Calculated properties

According to LDA, a neutral vacant Se site in Pt1 Se2 Ta1 Te2 in P$\bar{3}$m1, #164 (24-atom cell, chemical potentials of the pure elements) (remark: doubtful: it includes the strain energy of another functional's geometry) has a defect formation energy of 2.1 eV. According to r2SCAN, a neutral vacant B site in zinc blende BN (in the boron-rich limit, using a cell of 54 atoms) has a defect formation energy of 7.9 eV. At the vdW-DF3-opt1 level, a neutral Cu interstitial in Ba2 Cu1 Sr2 in P4/mmm, #123 (30-atom cell, chemical potentials of the pure elements) (remark: doubtful: it includes the strain energy of another functional's geometry) shows a defect formation energy of 0.1 eV. According to PBEsol, a neutral vacant Al site (site 1 of 2) in Al4 La1 Y5 in P4/mmm, #123 (40-atom cell, chemical potentials of the pure elements) has a defect formation energy of 1.4 eV. At the MACE-MPA-0 (machine-learned potential) level, a neutral vacant Zn site in a sheet of In2 S4 Zn1 (28-atom cell, chemical potentials of the pure elements) shows a defect formation energy of 3.5 eV. According to SevenNet-l3i5 (machine-learned potential), a neutral vacant vanadium site (site 3 of 4) in Ta3 V8 Zr1 in P3m1, #156 (36-atom cell, chemical potentials of the pure elements) has a defect formation energy of 2.0 eV. According to r2SCAN+rVV10, a neutral vacant Pd site (next to 11 Cu and 1 Pd) in Cu13 Pd3 in Amm2, #38 (in the palladium-rich limit, using a cell of 32 atoms) has a defect formation energy of 1.8 eV. At the PBEsol level, a neutral Sb interstitial in half-Heusler NiMnSb in F-43m (24-atom cell, from the pure elements) shows a defect formation energy of 2.1 eV. At the r2SCAN level, the neutral O interstitial in C5 Si4 W1 in R3m, #160 (40-atom cell, chemical potentials of the pure elements) shows a defect formation energy of -0.8 eV. According to HSE06, a neutral vacant Y site (12-fold site) in Ag1 Cu2 Y5 in I4/mcm, #140 (32-atom cell, chemical potentials of the pure elements) (remark: doubtful: it includes the strain energy of another functional's geometry) has a defect formation energy of 1.7 eV. At the PET-MAD-S 1.6 (machine-learned potential) level, a neutral vacant Ta site in Ge3 Hf3 Ta2 in P6$_3$/mcm, #193 (32-atom cell, chemical potentials of the pure elements) shows a defect formation energy of 2.0 eV. At the BEEF-vdW level, a neutral vacant Y site in Al1 Ir1 Ni1 Y2 in Imm2, #44 (30-atom cell, chemical potentials of the pure elements) (remark: doubtful: it includes the strain energy of another functional's geometry) shows a defect formation energy of 2.8 eV.